crystal  case  method  remark  result
oxidative attack of H2O2 on the Si–Si bond of Si(OH)3–SiH3 (a cluster representing silicon) in water  no additional explicit water molecules, 1 M etchant, stepwise oxidation  ωB97M-V/C-PCM//B3LYP-D4  this method missed its lab check; the change with temperature is unreliable  base-10 logarithm of the per-bond Eyring rate in s⁻¹ at 80 °C and an etchant concentration of 1 mol L⁻¹ -7.0
aqueous Ge–Ge bond scission in the Ge model cluster GeH2(GeH3)–GeH3 by HF  with 3 extra water molecules treated explicitly, 1 mol L⁻¹ etchant, direct pathway involving no adduct  LC-ωPBE-D3(BJ)/SMD//B3LYP-D4  this method missed its lab check; the change with temperature is unreliable; ωB97M-V's barriers for Ge and SiGe are far above those from measured etch rates  base-10 logarithm of the per-bond Eyring rate in s⁻¹ at 80 °C and an etchant concentration of 1 mol L⁻¹ -13.6
F⁻-induced Si–H bond scission in the SiGe model cluster SiH(GeH3)2–H in water  3 additional explicit H₂O, etchant at 1 mol L⁻¹, associative reaction path  r2SCAN-D4/SMD//B3LYP-D4  this method missed its lab check; the change with temperature is unreliable  base-10 logarithm of the per-bond Eyring rate in s⁻¹ at 80 °C and an etchant concentration of 1 mol L⁻¹ -4.1
Si–O bond cleavage in Si(OH)3-OH by F⁻ in aqueous solution  3 additional explicit H₂O, etchant at 1 mol L⁻¹, associative reaction path  ωB97M-V/C-PCM//B3LYP-D4  this method missed its lab check; the change with temperature is unreliable  base-10 logarithm of the per-bond Eyring rate in s⁻¹ at 80 °C and an etchant concentration of 1 mol L⁻¹ 1.2
aqueous-phase peracetic acid oxidation of the Ge-Sn bond in a Ge(OH)3-SnH3 cluster representing GeSn  extra explicit H2O: 3, etchant: 1 mol/L, reaction type: multistep oxidation  PBE0-D3(BJ)/SMD//B3LYP-D4  this method missed its lab check; the change with temperature is unreliable; B3LYP-D4 and ωB97M-V disagree, so the saddle may be misplaced  base-10 logarithm of the per-bond Eyring rate in s⁻¹ at 80 °C and an etchant concentration of 1 mol L⁻¹ -3.1
aqueous cleavage of the Si-O bond of Si(CH3)3-OSiH3 (a cluster model of a low-k organosilicate) by NH2OH (by its O)  3 additional explicit H₂O, etchant at 1 mol L⁻¹, associative reaction path  ωB97M-V/C-PCM//B3LYP-D4  this method missed its lab check; the change with temperature is unreliable  base-10 logarithm of the per-bond Eyring rate in s⁻¹ at 80 °C and an etchant concentration of 1 mol L⁻¹ -8.0
Si–O bond-breaking reaction in NH3-assisted aqueous hydrolysis of a low-k organosilicate, modeled by the Si(OSiH3)2(CH3)-OSiH3 cluster  3 additional explicit H₂O, etchant at 1 mol L⁻¹, associative reaction path  LC-ωPBE-D3(BJ)/SMD//B3LYP-D4  this method missed its lab check; the change with temperature is unreliable  base-10 logarithm of the per-bond Eyring rate in s⁻¹ at 80 °C and an etchant concentration of 1 mol L⁻¹ -0.3
the aqueous cleavage of the Si-O bond of Si(OH)3-OHf(OH)3 (a cluster model of a silicate of Hf) by HF  3 further explicit waters, etchant at 1 mol/L, associative path  r2SCAN-D4/SMD//B3LYP-D4  this method missed its lab check; the change with temperature is unreliable; the metal has fewer neighbors than in many solids, so may react far more easily than its film; the metal may hold too few waters; forms with a further bridge, which can be much lower, were left out  base-10 logarithm of the per-bond Eyring rate in s⁻¹ at 80 °C and an etchant concentration of 1 mol L⁻¹ 4.6
the aqueous cleavage of the Si-O bond of Si(CH3)3-OSi(OH)3 (a cluster model of a silylated oxide or low-k film) by water (helped by NH4⁺)  3 further explicit waters, etchant at 1 mol/L, direct path with no adduct  PBE0-D3(BJ)/SMD//B3LYP-D4  this method missed its lab check; the change with temperature is unreliable  base-10 logarithm of the per-bond Eyring rate in s⁻¹ at 80 °C and an etchant concentration of 1 mol L⁻¹ -8.0
the aqueous cleavage of the Si-N bond of Si(OH)2-NH in the ring Si(OH)2NH(SiH2NH) (a cluster model of silicon nitride) by HF with H3O⁺  3 further explicit waters, etchant at 1 mol/L, its parts already together, associative path  ωB97M-V/C-PCM//B3LYP-D4  this method missed its lab check; the change with temperature is unreliable; ωB97M-V's Si-N barriers are far below those from measured etch rates  log10 of the Eyring rate constant per bond (s⁻¹) at 80 °C and 1 M preassociated etchant 12.3
splitting of the silicon–hydrogen bond of SiH(GeH3)F–H (a cluster mimicking SiGe) by HF dissolved in water  3 additional explicit H₂O, etchant at 1 mol L⁻¹, associative reaction path  PBE0-D3(BJ)/SMD//B3LYP-D4  this method missed its lab check; the change with temperature is unreliable  base-10 logarithm of the per-bond Eyring rate in s⁻¹ at 80 °C and an etchant concentration of 1 mol L⁻¹ 3.1
aqueous-phase acid hydrolysis by H3O⁺ of the Si–O linkage in zirconium silicate modeled as the cluster Si(OH)3-OZr(OH)3  3 additional explicit H₂O, etchant at 1 mol L⁻¹, associative reaction path  ωB97M-V/C-PCM//B3LYP-D4  this method missed its lab check; the change with temperature is unreliable; the metal has fewer neighbors than in many solids, so may react far more easily than its film; the metal may hold too few waters; forms with a further bridge, which can be much lower, were left out  base-10 logarithm of the per-bond Eyring rate in s⁻¹ at 80 °C and an etchant concentration of 1 mol L⁻¹ 1.1; base-10 logarithm of the per-bond Eyring rate in s⁻¹ at 160 °C and an etchant concentration of 1 mol L⁻¹ 3.1
the aqueous cleavage of the Si-Si bond of Si(OH)3-SiH3 (a cluster model of silicon) by HF2⁻  no further explicit waters, etchant at 1 mol/L, associative path  r2SCAN-D4/SMD//B3LYP-D4  this method missed its lab check; the change with temperature is unreliable; B3LYP-D4 and ωB97M-V disagree, so the saddle may be misplaced; with so few waters the separated reactants lie too high, so the etchant seems too reactive  base-10 logarithm of the per-bond Eyring rate in s⁻¹ at 80 °C and an etchant concentration of 1 mol L⁻¹ 5.3
the aqueous cleavage of the Si-O bond of Si(OH)2F-OSi(OH)3 (a cluster model of SiO2) by water (helped by acetic acid)  3 further explicit waters, etchant at 1 mol/L, associative path  ωB97M-V/C-PCM//B3LYP-D4  this method missed its lab check; the change with temperature is unreliable  base-10 logarithm of the per-bond Eyring rate in s⁻¹ at 80 °C and an etchant concentration of 1 mol L⁻¹ 2.2
Si nitride Si-N scission by H3PO4 (Si(NH2)2F-NHSiH3 cluster, aqueous phase)  1 further explicit water, etchant at 1 mol/L, associative path  ωB97M-V/C-PCM//B3LYP-D4  this method missed its lab check; the change with temperature is unreliable; probably overstates the barrier, as another protonated group would leave first; ωB97M-V's Si-N barriers are far below those from measured etch rates  base-10 logarithm of the per-bond Eyring rate in s⁻¹ at 80 °C and an etchant concentration of 1 mol L⁻¹ 8.0; base-10 logarithm of the per-bond Eyring rate in s⁻¹ at 160 °C and an etchant concentration of 1 mol L⁻¹ 7.5
the aqueous cleavage of the Ga-O bond of Ga(OH)2(H2O)-OGa(OH)2(H2O) (a cluster model of Ga2O3) by H2O2 (keeping its O-O bond)  3 further explicit waters, etchant at 1 mol/L, a path on which the metal first binds the new group  PBE0-D3(BJ)/SMD//B3LYP-D4  this method missed its lab check; the change with temperature is unreliable; the metal has fewer neighbors than in many solids, so may react far more easily than its film; the metal may hold too few waters; ωB97M-V's barriers on metals are below measured ones; forms with a further bridge, which can be much lower, were left out  base-10 logarithm of the per-bond Eyring rate in s⁻¹ at 80 °C and an etchant concentration of 1 mol L⁻¹ 6.3
aqueous F⁻ attack on cluster-modeled low-k organosilicate (Si(CH3)2(OH)-OH) with Si-O bond rupture  3 additional explicit H₂O, etchant at 1 mol L⁻¹, associative reaction path  ωB97M-V/C-PCM//B3LYP-D4  this method missed its lab check; the change with temperature is unreliable  base-10 logarithm of the per-bond Eyring rate in s⁻¹ at 80 °C and an etchant concentration of 1 mol L⁻¹ -2.0
the aqueous cleavage of the Si-O bond of Si(NHSiH3)(OSiH3)(OH)-OSiH3 (a cluster model of silicon oxynitride) by H3PO4  3 further explicit waters, etchant at 1 mol/L, associative path  ωB97M-V/C-PCM//B3LYP-D4  this method missed its lab check; the change with temperature is unreliable  base-10 logarithm of the per-bond Eyring rate in s⁻¹ at 80 °C and an etchant concentration of 1 mol L⁻¹ 0.8; base-10 logarithm of the per-bond Eyring rate in s⁻¹ at 160 °C and an etchant concentration of 1 mol L⁻¹ 0.8
reaction of H3PO4 with Ga(OH)2(H2O)–OGa(OH)2(H2O) (model compound for Ga2O3) that cleaves the Ga–O linkage in aqueous solution  3 added explicit waters, c(etchant) = 1 mol/L, via initial addition of the new group to the metal  r2SCAN-D4/SMD//B3LYP-D4  this method missed its lab check; the change with temperature is unreliable; the metal has fewer neighbors than in many solids, so may react far more easily than its film; the metal may hold too few waters; ωB97M-V's barriers on metals are below measured ones; forms with a further bridge, which can be much lower, were left out  base-10 logarithm of the per-bond Eyring rate in s⁻¹ at 80 °C and an etchant concentration of 1 mol L⁻¹ 8.3; base-10 logarithm of the per-bond Eyring rate in s⁻¹ at 160 °C and an etchant concentration of 1 mol L⁻¹ 9.2
aqueous oxidation of the Si-Si bond of SiH3-SiH3 (a cluster model of silicon) by H2O2 with H3O⁺  3 more explicit waters, c(etchant) = 1 mol/L, etchant preassembled, oxidation in one step  PBE0-D3(BJ)/SMD//B3LYP-D4  this method missed its lab check; the change with temperature is unreliable  log10 of the Eyring rate constant per bond (s⁻¹) at 80 °C and 1 M preassociated etchant -5.5
the aqueous cleavage of the Si-O bond of Si(OSiH3)2F-OSiH3 (a cluster model of SiO2) by water  3 further explicit waters, in pure water, associative path  ωB97M-V/C-PCM//B3LYP-D4  this method missed its lab check; the change with temperature is unreliable  log₁₀(k_TST/s⁻¹) per bond (pure H₂O, 80 °C) -0.2; log₁₀(k_TST/s⁻¹) per bond (pure H₂O, 160 °C) 0.3
HF2⁻-mediated Si–N bond breaking in the SiF3-NHSiH3 cluster model of silicon nitride in water  no further explicit waters, etchant at 1 mol/L, associative path  r2SCAN-D4/SMD//B3LYP-D4  this method missed its lab check; the change with temperature is unreliable; with so few waters the separated reactants lie too high, so the etchant seems too reactive; ωB97M-V's Si-N barriers are far below those from measured etch rates  base-10 logarithm of the per-bond Eyring rate in s⁻¹ at 80 °C and an etchant concentration of 1 mol L⁻¹ 7.9
SiH(SiH3)2-Br + OH⁻ (Si-Br cleavage in water, cluster model of halogen-etched Si)  with 3 extra water molecules treated explicitly, 1 mol L⁻¹ etchant, direct pathway involving no adduct  LC-ωPBE-D3(BJ)/SMD//B3LYP-D4  this method missed its lab check; the change with temperature is unreliable; rough, as its top isn't a saddle  base-10 logarithm of the per-bond Eyring rate in s⁻¹ at 80 °C and an etchant concentration of 1 mol L⁻¹ 5.9
acid hydrolysis of the In–P bond in the InP cluster model InCl2(H2O)-PH2 by aqueous H3O⁺  3 extra explicit H2O, [etchant] = 1 M, hydrolysis pathway  r2SCAN-D4/SMD//B3LYP-D4  this method missed its lab check; the change with temperature is unreliable; the metal has fewer neighbors than in many solids, so may react far more easily than its film; the metal may hold too few waters; ωB97M-V's barriers on metals are below measured ones  base-10 logarithm of the per-bond Eyring rate in s⁻¹ at 80 °C and an etchant concentration of 1 mol L⁻¹ 1.9; base-10 logarithm of the per-bond Eyring rate in s⁻¹ at 160 °C and an etchant concentration of 1 mol L⁻¹ 2.0
wet-etch step in which aqueous OH⁻ breaks the Si-O bond of SiF2-O in a SiF2O(SiH2O) ring model of strained SiO2  3 additional explicit H₂O, etchant at 1 mol L⁻¹, associative reaction path  LC-ωPBE-D3(BJ)/SMD//B3LYP-D4  this method missed its lab check; the change with temperature is unreliable; rough, as its top isn't a saddle  base-10 logarithm of the per-bond Eyring rate in s⁻¹ at 80 °C and an etchant concentration of 1 mol L⁻¹ 5.8
Si–O bond cleavage in Si(OH)3-OSi(OH)3 (a cluster model of SiO2) by F⁻ in aqueous solution  4 additional explicit H₂O, etchant at 1 mol L⁻¹, associative reaction path  PBE0-D3(BJ)/SMD//B3LYP-D4  this method missed its lab check; the change with temperature is unreliable  base-10 logarithm of the per-bond Eyring rate in s⁻¹ at 80 °C and an etchant concentration of 1 mol L⁻¹ 3.4
water attack on SiH3-H with Si–H bond rupture in aqueous media  pure water, 3 explicit water molecules added, direct reaction, no adduct formed  r2SCAN-D4/SMD//B3LYP-D4  this method missed its lab check; the change with temperature is unreliable  log₁₀(k_TST/s⁻¹) per bond (pure H₂O, 80 °C) -4.7; log₁₀(k_TST/s⁻¹) per bond (pure H₂O, 160 °C) -2.8
aqueous cleavage of the Ge-H bond of GeH(GeH3)2-H (a cluster model of germanium) by HO2⁻ (keeping its O-O bond)  with 3 extra water molecules treated explicitly, 1 mol L⁻¹ etchant, direct pathway involving no adduct  PBE0-D3(BJ)/SMD//B3LYP-D4  this method missed its lab check; the change with temperature is unreliable; ωB97M-V's barriers for Ge and SiGe are far above those from measured etch rates  base-10 logarithm of the per-bond Eyring rate in s⁻¹ at 80 °C and an etchant concentration of 1 mol L⁻¹ -6.1
the aqueous cleavage of the Si-Si bond of SiH(OSiH3)(SiH3)-SiH3 (a cluster model of silicon's native oxide) by HF2⁻  3 further explicit waters, etchant at 1 mol/L, associative path  r2SCAN-D4/SMD//B3LYP-D4  this method missed its lab check; the change with temperature is unreliable; rough, as its top isn't a saddle  base-10 logarithm of the per-bond Eyring rate in s⁻¹ at 80 °C and an etchant concentration of 1 mol L⁻¹ -0.5
zinc–oxygen bond breaking in Zn(OH)(H2O)2–OZn(OH)(H2O)2 on reaction with NH3 in water (cluster model of an oxide of indium, gallium, zinc or tin, for example IGZO or ITO)  3 added explicit waters, c(etchant) = 1 mol/L, via initial addition of the new group to the metal  ωB97M-V/C-PCM//B3LYP-D4  this method missed its lab check; the change with temperature is unreliable; the metal has fewer neighbors than in many solids, so may react far more easily than its film; the metal may hold too few waters; ωB97M-V's barriers on metals are below measured ones; forms with a further bridge, which can be much lower, were left out  base-10 logarithm of the per-bond Eyring rate in s⁻¹ at 80 °C and an etchant concentration of 1 mol L⁻¹ 6.6
neutral aqueous hydrolysis of SiH2(OH)–GeH3 (a cluster mimicking SiGe) at the Si–Ge bond  associative pathway in pure water, 3 extra explicit H2O  r2SCAN-D4/SMD//B3LYP-D4  this method missed its lab check; the change with temperature is unreliable; ωB97M-V's barriers for Ge and SiGe are far above those from measured etch rates  log₁₀(k_TST/s⁻¹) per bond (pure H₂O, 80 °C) -0.1; log₁₀(k_TST/s⁻¹) per bond (pure H₂O, 160 °C) 0.8
aqueous cleavage of the Si-Si bond of Si(SiH3)(NH2)(OH)-SiH3 (a cluster model of silicon with nitrogen) by water  associative pathway in pure water, 3 extra explicit H2O  r2SCAN-D4/SMD//B3LYP-D4  this method missed its lab check; the change with temperature is unreliable  log₁₀(k_TST/s⁻¹) per bond (pure H₂O, 80 °C) 3.0; log₁₀(k_TST/s⁻¹) per bond (pure H₂O, 160 °C) 3.1